Relaxed structures from a DFT study of atomic N adsorbed on Mo(110) precovered with 3.6 PF3 per nm²

They can include metastable forms and reference structures, such as a clean host or a free molecule. Learned potentials proposed many of the starting structures, and made any amorphous part.

A slab (F12Mo64NP4), relaxed in rev-vdW-DF2 with the first 32 atoms held:
81
Lattice="10.9074 0 0 -3.6358 10.2836 0 0 0 22.5" pbc="T T F"
Mo 0 0 6
Mo 2.727 0 6
Mo 5.454 0 6
Mo 8.181 0 6
Mo -0.909 2.571 6
Mo 1.818 2.571 6
Mo 4.545 2.571 6
Mo 7.272 2.571 6
Mo -1.818 5.142 6
Mo 0.909 5.142 6
Mo 3.636 5.142 6
Mo 6.363 5.142 6
Mo -2.727 7.713 6
Mo 0 7.713 6
Mo 2.727 7.713 6
Mo 5.454 7.713 6
Mo 0.909 1.285 8.226
Mo 3.636 1.285 8.226
Mo 6.363 1.285 8.226
Mo 9.089 1.285 8.226
Mo 0 3.856 8.226
Mo 2.727 3.856 8.226
Mo 5.454 3.856 8.226
Mo 8.181 3.856 8.226
Mo -0.909 6.427 8.226
Mo 1.818 6.427 8.226
Mo 4.545 6.427 8.226
Mo 7.272 6.427 8.226
Mo -1.818 8.998 8.226
Mo 0.909 8.998 8.226
Mo 3.636 8.998 8.226
Mo 6.363 8.998 8.226
Mo 7.266 2.551 10.449
Mo 0.025 7.719 10.444
Mo 2.735 7.714 10.412
Mo 2.716 0.007 10.481
Mo 8.187 0.017 10.454
Mo 4.535 2.55 10.453
Mo 1.822 2.594 10.455
Mo 9.994 2.571 10.496
Mo -1.813 5.136 10.472
Mo 0.896 5.127 10.452
Mo 3.641 5.146 10.486
Mo 6.377 5.155 10.453
Mo -2.708 7.709 10.484
Mo 5.443 7.714 10.473
Mo 1.82 10.278 10.48
Mo 7.254 10.272 10.457
Mo 3.67 1.271 12.615
Mo 6.371 1.283 12.617
Mo 5.466 3.825 12.622
Mo 2.689 3.877 12.617
Mo 4.555 6.438 12.632
Mo 7.208 6.473 12.642
Mo -1.794 8.956 12.606
Mo 0.909 8.991 12.602
Mo 6.361 8.99 12.588
Mo 0.889 1.31 12.654
Mo 9.066 1.297 12.677
Mo 0.088 3.821 12.655
Mo 8.196 3.88 12.677
Mo -0.919 6.395 12.677
Mo 1.826 6.449 12.657
Mo 3.679 9.051 12.683
N 8.689 5.432 13.756
P 1.647 0.712 14.764
P 4.318 9.725 14.826
F 8.725 0.91 15.043
P 5.151 3.906 14.96
P 1.639 6.699 14.996
F 3.18 1.046 15.207
F -1.877 9.416 15.171
F 3.672 3.869 15.572
F 0.883 7.962 15.617
F 5.404 8.937 15.698
F 5.67 5.146 15.799
F 5.75 2.772 15.894
F 0.891 5.595 15.855
F 2.932 6.811 15.911
F 3.301 9.967 16.022
F 0.991 1.168 16.128

A slab (F12Mo64NP4), relaxed in rev-vdW-DF2 with the first 32 atoms held:
81
Lattice="10.9074 0 0 -3.6358 10.2836 0 0 0 22.5" pbc="T T F"
Mo 0 0 6
Mo 2.727 0 6
Mo 5.454 0 6
Mo 8.181 0 6
Mo -0.909 2.571 6
Mo 1.818 2.571 6
Mo 4.545 2.571 6
Mo 7.272 2.571 6
Mo -1.818 5.142 6
Mo 0.909 5.142 6
Mo 3.636 5.142 6
Mo 6.363 5.142 6
Mo -2.727 7.713 6
Mo 0 7.713 6
Mo 2.727 7.713 6
Mo 5.454 7.713 6
Mo 0.909 1.285 8.226
Mo 3.636 1.285 8.226
Mo 6.363 1.285 8.226
Mo 9.089 1.285 8.226
Mo 0 3.856 8.226
Mo 2.727 3.856 8.226
Mo 5.454 3.856 8.226
Mo 8.181 3.856 8.226
Mo -0.909 6.427 8.226
Mo 1.818 6.427 8.226
Mo 4.545 6.427 8.226
Mo 7.272 6.427 8.226
Mo -1.818 8.998 8.226
Mo 0.909 8.998 8.226
Mo 3.636 8.998 8.226
Mo 6.363 8.998 8.226
Mo 8.19 0.014 10.449
Mo 1.84 2.577 10.448
Mo 4.557 2.588 10.447
Mo -1.795 5.155 10.449
Mo 2.721 7.71 10.413
Mo 5.441 7.697 10.446
Mo 10.898 0.005 10.476
Mo -0.906 2.575 10.491
Mo 7.261 2.557 10.457
Mo 0.905 5.126 10.455
Mo 3.636 5.142 10.484
Mo 6.371 5.135 10.477
Mo 0.005 7.714 10.474
Mo 8.164 7.715 10.485
Mo -0.923 10.272 10.457
Mo 1.817 10.282 10.484
Mo 6.372 1.272 12.608
Mo 2.74 3.841 12.61
Mo 0.024 3.853 12.635
Mo 5.441 3.852 12.639
Mo -0.928 6.447 12.601
Mo 4.579 6.426 12.612
Mo 7.263 6.456 12.613
Mo -1.731 8.937 12.623
Mo 0.887 8.989 12.636
Mo 3.63 8.966 12.624
Mo 0.89 1.263 12.679
Mo 3.615 1.284 12.656
Mo 9.026 1.317 12.667
Mo 8.184 3.845 12.657
Mo 1.793 6.359 12.669
Mo 6.374 9.02 12.679
N 10.526 0.28 13.767
P 1.124 5.68 14.803
P 7.457 4.017 14.871
P 3.581 1.208 15.019
F 0.411 4.188 15.022
P 3.631 8.807 14.988
F 5.832 3.964 15.139
F -0.015 6.439 15.635
F 4.409 7.62 15.71
F 4.947 1.222 15.831
F 2.871 2.361 15.849
F 7.701 5.298 15.777
F 2.274 8.649 15.801
F -0.723 10.267 15.775
F 4.238 9.987 15.851
F 7.807 2.935 15.97
F 2.12 5.499 16.026

A slab (F12Mo64NP4), relaxed in rev-vdW-DF2 with the first 32 atoms held:
81
Lattice="10.9074 0 0 -3.6358 10.2836 0 0 0 22.5" pbc="T T F"
Mo 0 0 6
Mo 2.727 0 6
Mo 5.454 0 6
Mo 8.181 0 6
Mo -0.909 2.571 6
Mo 1.818 2.571 6
Mo 4.545 2.571 6
Mo 7.272 2.571 6
Mo -1.818 5.142 6
Mo 0.909 5.142 6
Mo 3.636 5.142 6
Mo 6.363 5.142 6
Mo -2.727 7.713 6
Mo 0 7.713 6
Mo 2.727 7.713 6
Mo 5.454 7.713 6
Mo 0.909 1.285 8.226
Mo 3.636 1.285 8.226
Mo 6.363 1.285 8.226
Mo 9.089 1.285 8.226
Mo 0 3.856 8.226
Mo 2.727 3.856 8.226
Mo 5.454 3.856 8.226
Mo 8.181 3.856 8.226
Mo -0.909 6.427 8.226
Mo 1.818 6.427 8.226
Mo 4.545 6.427 8.226
Mo 7.272 6.427 8.226
Mo -1.818 8.998 8.226
Mo 0.909 8.998 8.226
Mo 3.636 8.998 8.226
Mo 6.363 8.998 8.226
Mo 2.737 0.018 10.449
Mo 7.286 2.572 10.413
Mo 9.971 2.554 10.449
Mo 3.632 5.12 10.442
Mo 5.458 7.732 10.435
Mo 8.183 7.701 10.45
Mo 8.176 -0.001 10.474
Mo 1.818 2.569 10.48
Mo 4.558 2.566 10.484
Mo -1.808 5.141 10.49
Mo 6.36 5.133 10.488
Mo 0.915 5.173 10.471
Mo 0.006 7.725 10.453
Mo 2.734 7.709 10.472
Mo -3.627 10.279 10.475
Mo 1.809 10.273 10.462
Mo 0.905 1.266 12.629
Mo 3.618 1.283 12.623
Mo 9.089 1.294 12.609
Mo 0.102 3.788 12.636
Mo 2.771 3.853 12.636
Mo 5.463 3.866 12.594
Mo 1.791 6.441 12.6
Mo 7.174 6.485 12.637
Mo -1.808 8.998 12.639
Mo 0.933 8.956 12.597
Mo 3.639 8.995 12.631
Mo 6.349 9.01 12.61
Mo 6.407 1.277 12.651
Mo 8.214 3.877 12.708
Mo -0.948 6.4 12.706
Mo 4.536 6.445 12.67
N 8.554 5.5 13.753
P 5.69 1.349 14.874
P 0.712 3.813 14.9
P 4.408 6.631 15.021
P -1.682 8.965 15.009
F 4.064 1.358 15.13
F 2.318 3.784 15.214
F 2.988 6.759 15.733
F -0.285 8.699 15.726
F 5.108 7.834 15.784
F -2.068 10.262 15.837
F 5.981 0.19 15.914
F 5.992 2.56 15.85
F 0.336 2.656 15.913
F 0.394 5.027 15.866
F 4.963 5.465 15.939
F -2.533 7.933 15.85

A slab (F12Mo64NP4), relaxed in rev-vdW-DF2 with the first 32 atoms held:
81
Lattice="10.9074 0 0 -3.6358 10.2836 0 0 0 22.5" pbc="T T F"
Mo 0 0 6
Mo 2.727 0 6
Mo 5.454 0 6
Mo 8.181 0 6
Mo -0.909 2.571 6
Mo 1.818 2.571 6
Mo 4.545 2.571 6
Mo 7.272 2.571 6
Mo -1.818 5.142 6
Mo 0.909 5.142 6
Mo 3.636 5.142 6
Mo 6.363 5.142 6
Mo -2.727 7.713 6
Mo 0 7.713 6
Mo 2.727 7.713 6
Mo 5.454 7.713 6
Mo 0.909 1.285 8.226
Mo 3.636 1.285 8.226
Mo 6.363 1.285 8.226
Mo 9.089 1.285 8.226
Mo 0 3.856 8.226
Mo 2.727 3.856 8.226
Mo 5.454 3.856 8.226
Mo 8.181 3.856 8.226
Mo -0.909 6.427 8.226
Mo 1.818 6.427 8.226
Mo 4.545 6.427 8.226
Mo 7.272 6.427 8.226
Mo -1.818 8.998 8.226
Mo 0.909 8.998 8.226
Mo 3.636 8.998 8.226
Mo 6.363 8.998 8.226
Mo 4.535 2.578 10.423
Mo 7.243 2.561 10.449
Mo 0.902 5.118 10.435
Mo 5.449 7.693 10.442
Mo 8.156 7.712 10.447
Mo 0.016 0.004 10.469
Mo 2.725 0.003 10.478
Mo 5.451 0.004 10.48
Mo 1.825 2.574 10.48
Mo 9.991 2.572 10.475
Mo 3.635 5.14 10.488
Mo -1.809 5.151 10.461
Mo 6.379 5.16 10.461
Mo -0.003 7.712 10.488
Mo 2.744 7.724 10.455
Mo 4.549 10.278 10.473
Mo 6.375 1.281 12.613
Mo 9.066 1.289 12.604
Mo 0.818 1.352 12.64
Mo 0.037 3.857 12.638
Mo 2.731 3.859 12.627
Mo 7.266 6.446 12.617
Mo -0.933 6.457 12.573
Mo 4.582 6.453 12.649
Mo 3.656 9.014 12.595
Mo 3.606 1.255 12.662
Mo 5.377 3.815 12.651
Mo 8.187 3.891 12.664
Mo 1.835 6.435 12.652
Mo -1.775 8.995 12.697
Mo 1.006 8.951 12.672
Mo 6.426 9.045 12.684
N -0.445 9.958 13.75
P 9.025 3.988 14.842
P 6.889 9.822 14.838
P 5.327 3.104 14.881
P 2.506 6.523 14.886
F 0.582 0.876 15.043
F -0.239 3.848 15.044
F 4.126 6.52 15.172
F 6.083 1.715 15.263
F 3.968 2.723 15.624
F 8.917 5.296 15.739
F 9.401 0.051 15.842
F 2.212 7.76 15.836
F 2.175 5.392 15.945
F 7.674 8.95 15.912
F 8.689 2.945 15.982
F 5.934 3.963 16.066
